| Compound | Case | Method | Result |
|---|---|---|---|
| gaseous Si(OEt)4 | name: tetraethoxysilane (TEOS) | ωB97M-V without VV10//ωB97X-D3(BJ) | molecular dipole moment 0.02 D |
| gaseous Al(PEt3)Cl3 | from the crystal with space group P21/c, 4 formula units per primitive cell, hypothetical packing copied from the Ga analogue | rev-vdW-DF2 | molecular dipole moment 7.80 D; average Al-Cl bond distance 2.134 Å; average Al-P bond distance 2.421 Å |
| gaseous [Be(OMe)2]2 | - | PBE0-D3(BJ) | μ 0.01 D; E(HOMO) -7.30 eV; calculated HOMO–LUMO gap 6.99 eV; ZPE correction to the electronic energy 461.5 kJ mol⁻¹; standard molar entropy at 298 K 502 J/(mol K); harmonic frequency of the mode with the highest IR intensity 1319 cm⁻¹ |
| gaseous Zn(SiClF2)Cl | - | ωB97X-D3(BJ) | molecular dipole moment 0.21 D |
| gaseous In(nBu)Cl2 | - | PBE0-D3(BJ) | μ 4.38 D; E(HOMO) -8.10 eV; calculated HOMO–LUMO gap 6.51 eV; ZPE correction to the electronic energy 325.3 kJ mol⁻¹; standard molar entropy at 298 K 446 J/(mol K); harmonic frequency of the mode with the highest IR intensity 360 cm⁻¹ |
| gaseous ZnMe(dmae) | dmae: 2-dimethylaminoethoxo | PBE0-D3(BJ) | μ 4.03 D; E(HOMO) -6.64 eV; calculated HOMO–LUMO gap 6.25 eV; ZPE correction to the electronic energy 472.4 kJ mol⁻¹; standard molar entropy at 298 K 433 J/(mol K); harmonic frequency of the mode with the highest IR intensity 2999 cm⁻¹ |
| gaseous Al(CH3N(CH3)NH)F2 | - | ωB97X-D3(BJ) | molecular dipole moment 4.85 D |
| gaseous SiCl3(NCO) | - | PBE0-D3(BJ) | μ 0.47 D; E(HOMO) -9.37 eV; calculated HOMO–LUMO gap 8.73 eV; ZPE correction to the electronic energy 52.1 kJ mol⁻¹; standard molar entropy at 298 K 392 J/(mol K); harmonic frequency of the mode with the highest IR intensity 2417 cm⁻¹ |